{"formula": "amorphous InGaZnO4 quenched at 3 K/ps", "case": "O atom (bonded to 1 In and 2 Ga; 2.84 Å from the defect) at an O vacancy holding one H (charge -1; as H on metal; the missing O was bonded to 1 In, 1 Ga and 1 Zn; nearest metals In at 1.7 Å, Ga at 1.8 Å, Zn at 2.1 Å, Zn at 2.8 Å and Ga at 3.1 Å)", "xc": "HSE06 on r2SCAN geometries", "remark": "such values missed their lab check; a learned potential made the glass; metals trap two of the electrons, and in HSE06 such forms are almost never as stable as charge +1", "¹⁷O NMR quadrupolar coupling parameter C_Q [MHz]": 4.04}